DFT results

Formula & Symmetry & Theory & ⟨q$_{Bader}$⟩(Mg) [e] & ⟨q$_{Bader}$⟩(Zr) [e] & ⟨q$_{Bader}$⟩(Ag) [e] \\
\hline
intermetallic Mg$_5$ZrAg$_6$ & Immm, No. 71 & r²SCAN & 1.55 & 1.43 & -1.53 \\